MACE-MPA-0 (machine-learned potential) run on LuAlTa2O8 [Cmmm, #65] (remark: without LO-TO splitting) finished: highest-frequency Γ mode without LO–TO splitting = 788 1/cm
GGA-PBEsol run on Ga5PAsSb3 [R3m] (remark: without LO-TO splitting) finished: highest-frequency Γ mode without LO–TO splitting = 339 1/cm